Calculated properties

Formula, Space group, System, Method, Remark, Result
reaction TaHCp2(NH)* + H* → TaCp2(NH)* + H2* on N-terminated ε-TaN(10-11), -, -, harmonic transition-state theory on RPBE//rev-vdW-DF2, "the barrier may be far too high, as the path may not begin at the reactant's lowest pose; the path's real top is probably higher; probably too high; only an estimate, as no saddle converged; a reactant or product has no intact minimum", log10 of the forward reaction rate per site in s⁻¹ at unit coverages and 200 °C 1.2; log10 of the forward reaction rate per site in s⁻¹ at unit coverages and 300 °C 3.9; log10 of the forward reaction rate per site in s⁻¹ at unit coverages and 400 °C 5.8
"the aqueous cleavage of the Si-Si bond of SiH-Si at a corner of a ten-atom cage cut from silicon and capped with H, as on a (111) face (a cluster model of silicon) by OH⁻", -, "3 further explicit waters, etchant at 1 mol/L, associative path", ωB97M-V/SMD//B3LYP-D4, this method missed its lab check, gas-phase electronic contribution to ΔG‡ at 25 °C -84.1 kJ/mol; continuum solvation contribution to ΔG‡ at 25 °C 74.0 kJ/mol; ZPE contribution to ΔG‡ at 25 °C 9.3 kJ/mol; thermal enthalpy term ΔH‡_therm of the Gibbs energy of activation at 25 °C -2.1 kJ/mol; entropy term (-TΔS) of the free energy barrier at 25 °C 59.9 kJ/mol
Al(C2H5)3Cl* → Al(C2H5)3* + Cl* over the clean Al-terminated D023-ZrAl3(110) surface, -, -, RPBE//rev-vdW-DF2, this method puts whole depositions too far uphill, "surface reaction energy ΔE, each adsorbate in its own cell -0.07 eV"
amorphous phase of In-Ga-Zn-O with 1:4:1 cation stoichiometry, -, "Ga atom (with a share of the trapped electrons; neighbours O at 1.90, 1.93 and 1.96 Å; nearest metal Ga at 2.42 Å; 1.24 Å from the defect) at an O vacancy (charge 0; the missing O was bonded to 3 Ga; nearest metals Ga at 1.2 Å, Ga at 1.7 Å, Ga at 3.0 Å, Zn at 3.1 Å and Ga at 3.5 Å)", HSE06 ΔSCF on r2SCAN geometries, not checked against measurements; a learned potential made the glass, XPS chemical shift ΔEb of the Ga 2p level relative to its mean in the defect-free film -0.38 eV
OH-terminated amorphous SiO2 (4.1 OH nm⁻²), -, "reaction O-H* + O-Al(acac)2* → (O)2Al(acac)* + Hacac (later ligand exchange; following O-H* + Al(acac)3 → O-Al(acac)2* + Hacac; the grafted Al is bonded to one O of the surface), 1.45 nm² cell", rev-vdW-DF2//r2SCAN+rVV10, not checked against measurements; one patch of a glass that a learned potential made, "reaction energy, separated-product limit, at the best site found 1.57 eV"
α-aluminum oxide, "R-3c, rhombohedral", "pair made of a Cl substitutional on O and a Ga substitutional on Al, charge +2, spin 1/2, about C1 symmetry, nucleus: Ga with 4 O at 1.80 to 2.11 Å and 1 Cl at 2.33 Å, part of the defect, 2.63 Å from the atom with the most spin", r2SCAN on HSE06 geometries, -, ⁶⁹Ga quadrupolar coupling constant CQ 45.9 MHz; integrated spin magnetization in the atom's Voronoi volume 0.000 electrons
gaseous Ti(NEt2)4, -, name: tetrakis(diethylamido)titanium, binary-encounter-Bethe (BEB) theory on G0W0 levels//ωB97X-D3(BJ), not checked against measurements, peak electron-impact total ionization cross section (TICS) 64.3 Å²; E(σ_max) for electron-impact ionization 72 eV
amorphous phase of In-Ga-Zn-O with 2:3:1 cation stoichiometry, -, "O atom (bonded to 2 In, 1 Ga and 1 Zn; to 2 In and 1 Ga without the defect; 3.72 Å from the defect) at interstitial H (charge +1; as a hydroxyl; nearest metals Ga at 2.4 Å, Ga at 2.5 Å, Ga at 2.6 Å, In at 2.8 Å and Zn at 2.8 Å)", r2SCAN, "not checked against measurements; a learned potential made the glass; without the cell's charged background, about 0.2 eV higher per unit of positive charge; with the core hole its sign may differ", initial-state chemical shift of the O 1s binding energy from its mean in the defect-free film -0.35 eV; initial-state chemical shift of the O 1s XPS binding energy from the same atom's defect-free value 0.34 eV
bond cleavage in adsorbed SiF2I yielding SiFI* + F* on the Mo/Si termination of tetragonal MoSi2(110), -, -, RPBE//rev-vdW-DF2, -, energy barrier for the surface reaction from the adsorbed initial state 1.02 eV
clean InP(001)-(2×4) in the mixed-dimer model, -, "neutral Cd atom on In's site, 2.77 nm² cell", r2SCAN+rVV10, this method missed its lab check, "segregation energy, 6th atomic layer → first (top) atomic layer (negative = favourable) -0.40 eV; segregation energy from the sixth atomic layer to the second atomic layer (a fourfold site next to one cation) (negative if favourable) -0.15 eV; segregation energy from the sixth atomic layer to the second atomic layer (a fourfold site next to two cations) (negative if favourable) -0.30 eV; segregation energy from the sixth atomic layer to the second atomic layer (a threefold site next to one cation) (negative if favourable) -0.54 eV; E_seg(6→4), negative = favourable -0.23 eV"
Fe on Ga's site with added H near the interface of SiO2 on the polar faces of GaN, -, "3.2 Å into the GaN from interface 1, the Ga face, (0001), of GaN against SiO2", HISS, one site in one model; its depth differs with its charge; not checked against measurements, "binding energy Eb referenced to an isolated H atom, positive for a bound state, with the defect charge unchanged at +1 4.15 eV; binding energy Eb referenced to an isolated H atom, positive for a bound state, with the defect charge unchanged at 0 2.77 eV; binding energy Eb referenced to an isolated H atom, positive for a bound state, with the defect charge unchanged at -1 1.47 eV; binding energy relative to an isolated H atom (positive if bound) with the Fermi level at the valence band maximum of GaN 3.99 eV; binding energy with respect to free atomic hydrogen for a mid-gap Fermi level in GaN (positive means favourable) 2.77 eV; energy cost of removing the bound H as a free atom with EF at the conduction band edge of GaN 1.47 eV"
silicon (Si), -, "pair made of Au on a lattice site and interstitial Si, net spin 0 μB at charge +1 and 1 μB at charge 0", r2SCAN, it has rearranged away from the named sites; one charge is never the lowest (negative U); from an extrapolated curve; such values missed their lab check, "E(q = 0, Req of q = +1) − E(q = 0, Req of q = 0) 0.12 eV"
an adatom of As on free-standing monolayer 2H-WSe2, -, -, r2SCAN+rVV10, the same atoms are lower as another defect; not checked against measurements, binding energy of the free neutral atom to the sheet (positive if bound) 0.21 eV
the reaction cyclo[CH2CH2CH2CH2CH2CH2CHCH]* → cyclo[CH2CH2CH2CHCH2CH2CHCH]* + H* on Pt(111), -, -, rev-vdW-DF2, this method missed its lab check, energy barrier for the surface reaction from the adsorbed initial state 0.95 eV; ETS − E(gas-phase reactant) -0.85 eV
clean AlN(10-10) surface, -, "ordered monolayer of the phosphonic acid C18H39O3P (R-PO(OH)2 → RPO3H* + H*, R = octadecyl, H* on a surface anion), 2.59 molecules per nm², 2 per cell", optB88-vdW on rev-vdW-DF2 geometries, "not checked against measurements; protons moved, so the layer isn't quite the equation's product", monolayer formation energy per molecule from the uncoated substrate and the vapor (negative values favorable) -8.58 eV
"freestanding ZrO2 membrane with (001) faces and 6 cation layers, derived from the monoclinic P21/c polymorph", -, "2×1 cell, bare, doped with 2 Sc for Zr and 1 O vacancy per 54 Å² cell, dopants in the second cation layer", one-shot HSE06 on r2SCAN+rVV10 orbitals and geometries, not checked against measurements; includes a move of the O vacancy to the surface; the k-mesh can miss a band edge, ionization energy (IE) on the side nearer the dopant atoms 7.50 eV; ionization energy at the surface far from the dopants 8.85 eV; EA (surface nearest the dopants) 2.29 eV; electron affinity (EA) at the face farther from the dopants 3.65 eV; computed band gap (counting any surface states) 5.20 eV